Computed values

[DFT-HSE06] Ti3InAl2 in No. 123, (101) facet, 8.4 Å film (remark: doubtful: it includes the strain energy of another functional's geometry): surface energy = 1.88 J/m²
[r2SCAN+rVV10] PdNiF6 in No. 148, (11-20) facet, 9.8 Å film: surface energy = 1.00 J/m²
[DFT-r2SCAN] WInO4 in Cmmm, (010) surface, 3.5 Å film: surface energy = 0.86 J/m²
[DFT-r2SCAN] Ta2Mo2C3 in C2/m, (010) surface, 4.6 Å film: surface energy = 3.17 J/m²
[r2SCAN+D3(BJ)-ATM] Ti3TaNb in No. 12, (110) facet, 12.8 Å film (remark: doubtful: it includes the strain energy of another functional's geometry): surface energy = 2.46 J/m²
[DFT-HSE06] TaNbNi2Al4 in No. 8, (010) facet, 9.4 Å film (remark: doubtful: it includes the strain energy of another functional's geometry): surface energy = 1.89 J/m²
[DFT-r2SCAN] Y2Ni2Ga in No. 71, (010) facet, 5.3 Å film: surface energy = 1.40 J/m²
[DFT (LDA)] CaZrP in P4/nmm, (100) surface, 6.2 Å film (remark: doubtful: it includes the strain energy of another functional's geometry): surface energy = 1.46 J/m²